Simulation summary

Compound & Space group & Case & Functional & Remark & Result \\
\hline
Mg3PN3 & P63/mmc & on the lattice of Mg3BN3 & PBEsol & - & VRH shear modulus G 42.05 GPa; Hill Young's modulus EH 113.1 GPa; elastic stiffness constant C11 143.3 GPa; elastic stiffness constant C12 108.6 GPa; elastic stiffness constant C13 95.07 GPa; elastic stiffness constant C33 227.9 GPa \\
RbPH & P1 & - & PBEsol & - & VRH shear modulus G 3.62 GPa; Hill Young's modulus EH 9.76 GPa; ν (Hill average) 0.349; polycrystalline longitudinal elastic wave velocity vl 2.568 km/s; S-wave velocity of the polycrystalline material 1.236 km/s \\
monoclinic BaSiN2O8 & C2/m, no. 12 & - & SevenNet-0 (machine-learned potential) & - & VRH shear modulus G 49.06 GPa; Hill Young's modulus EH 122.0 GPa; ν (Hill average) 0.243; polycrystalline longitudinal elastic wave velocity vl 6.110 km/s; S-wave velocity of the polycrystalline material 3.558 km/s; θD from the mean sound velocity 521.0 K \\
hexagonal intermetallic Pd2Sn & P6_3/mmc, no. 194 & - & PET-OMat-S (machine-learned potential) & - & VRH shear modulus G 27.48 GPa; Hill Young's modulus EH 77.23 GPa; elastic stiffness constant C11 191.7 GPa; elastic stiffness constant C12 146.0 GPa; elastic stiffness constant C13 84.51 GPa; elastic stiffness constant C33 209.8 GPa \\
monoclinic intermetallic PdFe4 & C2/m, no. 12 & - & SevenNet-l3i5 (machine-learned potential) & - & VRH shear modulus G 36.96 GPa; Hill Young's modulus EH 103.9 GPa; ν (Hill average) 0.406; polycrystalline longitudinal elastic wave velocity vl 5.187 km/s; S-wave velocity of the polycrystalline material 2.065 km/s; θD from the mean sound velocity 299.1 K \\
orthorhombic intermetallic CuPtNi2Al2 & Amm2, no. 38 & - & EAM (force field) & - & VRH shear modulus G 34.34 GPa; Hill Young's modulus EH 93.62 GPa; ν (Hill average) 0.363; polycrystalline longitudinal elastic wave velocity vl 4.217 km/s; S-wave velocity of the polycrystalline material 1.955 km/s; θD from the mean sound velocity 277.1 K \\
tetragonal GeSi5C6 & P-4m2, no. 115 & on the lattice of SnSi5C6 & GFN1-xTB (tight binding) & - & VRH shear modulus G 131.2 GPa; Hill Young's modulus EH 318.9 GPa; elastic stiffness constant C11 384.9 GPa; elastic stiffness constant C12 49.49 GPa; elastic stiffness constant C13 124.8 GPa \\
orthorhombic intermetallic WIr2Co & Amm2, no. 38 & - & MACE-MPA-0 (machine-learned potential) & - & VRH shear modulus G 189.3 GPa; Hill Young's modulus EH 483.1 GPa; ν (Hill average) 0.276; polycrystalline longitudinal elastic wave velocity vl 5.701 km/s; S-wave velocity of the polycrystalline material 3.170 km/s; θD from the mean sound velocity 437.9 K \\
rhombohedral RbK4CuAs2 (rubidium potassium copper arsenide) & R-3m, no. 166 & on the lattice of RbK4CuSb2 & PBEsol & - & VRH shear modulus G 4.05 GPa; Hill Young's modulus EH 10.33 GPa; elastic stiffness constant C11 20.52 GPa; elastic stiffness constant C12 9.04 GPa; elastic stiffness constant C13 3.22 GPa \\
La3Ag2NiSn3 & P-62m & - & MACE-MPA-0 (machine-learned potential) & - & VRH shear modulus G 26.81 GPa; Hill Young's modulus EH 70.22 GPa; elastic stiffness constant C11 90.38 GPa; elastic stiffness constant C12 43.23 GPa; elastic stiffness constant C13 50.02 GPa; elastic stiffness constant C33 86.37 GPa \\
tetragonal CdPb4Te5 (cadmium lead telluride) & I4/mmm, no. 139 & - & GFN1-xTB (tight binding) & - & VRH shear modulus G 32.89 GPa; Hill Young's modulus EH 86.80 GPa; elastic stiffness constant C11 137.7 GPa; elastic stiffness constant C12 114.9 GPa; elastic stiffness constant C13 17.92 GPa; elastic stiffness constant C33 156.5 GPa \\
SrCa4Bi2O2 & Pmm2 & - & SevenNet-0+D3(BJ) (machine-learned potential) & - & VRH shear modulus G 23.85 GPa; Hill Young's modulus EH 62.16 GPa; ν (Hill average) 0.303; polycrystalline longitudinal elastic wave velocity vl 4.034 km/s; S-wave velocity of the polycrystalline material 2.144 km/s; θD from the mean sound velocity 244.5 K \\
rhombohedral HgZn4Se4Te & R3m, no. 160 & - & MACE-MPA-0+D3(BJ) (machine-learned potential) & - & VRH shear modulus G 15.92 GPa; Hill Young's modulus EH 43.50 GPa; elastic stiffness constant C11 79.20 GPa; elastic stiffness constant C12 37.80 GPa; elastic stiffness constant C13 38.59 GPa; elastic stiffness constant C33 104.6 GPa \\
tetragonal intermetallic Mg5Lu & P4/mmm, no. 123 & - & PET-MAD-S 1.6 (machine-learned potential) & - & VRH shear modulus G 18.11 GPa; Hill Young's modulus EH 47.22 GPa; elastic stiffness constant C11 49.99 GPa; elastic stiffness constant C12 33.19 GPa; elastic stiffness constant C13 38.14 GPa; elastic stiffness constant C33 42.81 GPa \\
tetragonal intermetallic FePt4Ni4 & I4/mmm, no. 139 & - & EAM (force field) & - & VRH shear modulus G 54.70 GPa; Hill Young's modulus EH 150.5 GPa; elastic stiffness constant C11 299.1 GPa; elastic stiffness constant C12 123.1 GPa; elastic stiffness constant C13 178.2 GPa; elastic stiffness constant C33 254.2 GPa \\
tetragonal intermetallic BaCaBi & P4/nmm, no. 129 & on the lattice of BaCaSb & PET-MAD-S 1.6 (machine-learned potential) & - & VRH shear modulus G 18.94 GPa; Hill Young's modulus EH 47.45 GPa; elastic stiffness constant C11 50.22 GPa; elastic stiffness constant C12 20.85 GPa; elastic stiffness constant C13 19.55 GPa; elastic stiffness constant C33 69.83 GPa \\
tetragonal CdRuNi2C (cadmium ruthenium nickel carbide) & P4/mmm, no. 123 & - & MACE-MPA-0 (machine-learned potential) & - & VRH shear modulus G 60.10 GPa; Hill Young's modulus EH 160.0 GPa; elastic stiffness constant C11 236.4 GPa; elastic stiffness constant C12 117.1 GPa; elastic stiffness constant C13 104.4 GPa; elastic stiffness constant C33 302.6 GPa \\
tetragonal ScS4 (scandium sulfide) & P4/mcc, no. 124 & - & r2SCAN & - & VRH shear modulus G 34.67 GPa; Hill Young's modulus EH 85.44 GPa; elastic stiffness constant C11 122.1 GPa; elastic stiffness constant C12 36.75 GPa; elastic stiffness constant C13 16.98 GPa; elastic stiffness constant C33 99.42 GPa \\
cubic Na9AsTe3 & Pm-3m, no. 221 & - & r2SCAN & - & VRH shear modulus G 14.07 GPa; Hill Young's modulus EH 34.73 GPa; elastic stiffness constant C11 34.81 GPa; elastic stiffness constant C12 15.27 GPa; elastic stiffness constant C44 17.96 GPa \\
rhombohedral C5As4 & R3c, no. 161 & - & r2SCAN+D3(BJ) & doubtful: the cell is unstable against strain in DFT & VRH shear modulus G 3.88 GPa; Hill Young's modulus EH 9.87 GPa; elastic stiffness constant C11 10.90 GPa; elastic stiffness constant C12 6.17 GPa; elastic stiffness constant C13 3.09 GPa; elastic stiffness constant C33 18.33 GPa \\
tetragonal RbLiZnTe2 (rubidium lithium zinc telluride) & I-4m2, no. 119 & on the lattice of KLiZnTe2 & r2SCAN & - & VRH shear modulus G 15.99 GPa; Hill Young's modulus EH 40.43 GPa; elastic stiffness constant C11 62.00 GPa; elastic stiffness constant C12 10.89 GPa; elastic stiffness constant C13 17.02 GPa \\
orthorhombic ZrPdGe (zirconium palladium germanide) & Pnma, no. 62 & - & PBEsol & - & VRH shear modulus G 85.89 GPa; Hill Young's modulus EH 219.9 GPa; ν (Hill average) 0.280; polycrystalline longitudinal elastic wave velocity vl 5.609 km/s; S-wave velocity of the polycrystalline material 3.100 km/s; θD from the mean sound velocity 402.0 K \\
tetragonal Zr2MoC2 (zirconium molybdenum carbide) & P4/mbm, no. 127 & - & PET-OMAD-S (machine-learned potential) & - & VRH shear modulus G 138.5 GPa; Hill Young's modulus EH 344.7 GPa; elastic stiffness constant C11 424.6 GPa; elastic stiffness constant C12 125.7 GPa; elastic stiffness constant C13 131.1 GPa; elastic stiffness constant C33 394.6 GPa \\
tetragonal intermetallic Hf4Cr2IrRh & P4/mmm, no. 123 & - & SevenNet-l3i5 (machine-learned potential) & - & VRH shear modulus G 24.34 GPa; Hill Young's modulus EH 69.54 GPa; elastic stiffness constant C11 201.5 GPa; elastic stiffness constant C12 150.7 GPa; elastic stiffness constant C13 136.1 GPa; elastic stiffness constant C33 209.3 GPa \\
Li2SnBr6 & P-31m & - & r2SCAN+D3(BJ) & - & VRH shear modulus G 8.22 GPa; Hill Young's modulus EH 20.85 GPa; elastic stiffness constant C11 43.09 GPa; elastic stiffness constant C12 11.85 GPa; elastic stiffness constant C13 3.62 GPa \\
Cs2H2SSe & P-1 & P-1 order with 100% unlike pairs & r2SCAN & - & VRH shear modulus G 3.80 GPa; Hill Young's modulus EH 10.19 GPa; maximum zone-centre phonon frequency ω_max of the modelled cell 2656 cm⁻¹; ν (Hill average) 0.342; polycrystalline longitudinal elastic wave velocity vl 2.212 km/s; S-wave velocity of the polycrystalline material 1.084 km/s \\
tetragonal intermetallic ScAuPd & P4/mmm, no. 123 & - & PET-OMAD-S (machine-learned potential) & - & VRH shear modulus G 36.42 GPa; Hill Young's modulus EH 99.98 GPa; elastic stiffness constant C11 143.7 GPa; elastic stiffness constant C12 130.3 GPa; elastic stiffness constant C13 104.5 GPa; elastic stiffness constant C33 219.4 GPa \\
tetragonal Li2RaSiSe4 & I-42m, no. 121 & - & PET-MAD-S 1.6 (machine-learned potential) & - & VRH shear modulus G 16.25 GPa; Hill Young's modulus EH 43.09 GPa; elastic stiffness constant C11 59.65 GPa; elastic stiffness constant C12 31.85 GPa; elastic stiffness constant C13 32.95 GPa; elastic stiffness constant C33 56.98 GPa \\
LiNbRuSi & F-43m & - & LDA & - & VRH shear modulus G 97.74 GPa; Hill Young's modulus EH 252.4 GPa; elastic stiffness constant C11 282.6 GPa; elastic stiffness constant C12 160.9 GPa; elastic stiffness constant C44 134.3 GPa \\
monoclinic Ge2BiSbS6 & Cm, no. 8 & - & PET-MAD-S 1.6 (machine-learned potential) & - & VRH shear modulus G 11.62 GPa; Hill Young's modulus EH 30.01 GPa; ν (Hill average) 0.291; polycrystalline longitudinal elastic wave velocity vl 2.882 km/s; S-wave velocity of the polycrystalline material 1.564 km/s; θD from the mean sound velocity 181.8 K \\
orthorhombic Sr2MgSe3 (strontium magnesium selenide) & Immm, no. 71 & - & PET-OMat-S (machine-learned potential) & - & VRH shear modulus G 25.78 GPa; Hill Young's modulus EH 64.81 GPa; ν (Hill average) 0.257; polycrystalline longitudinal elastic wave velocity vl 4.267 km/s; S-wave velocity of the polycrystalline material 2.439 km/s; θD from the mean sound velocity 266.1 K \\
orthorhombic YbI2 (ytterbium(II) iodide) & Pnnm, no. 58 & - & r2SCAN & 4f levels left out & VRH shear modulus G 11.33 GPa; Hill Young's modulus EH 28.71 GPa; ν (Hill average) 0.267; polycrystalline longitudinal elastic wave velocity vl 2.467 km/s; S-wave velocity of the polycrystalline material 1.391 km/s \\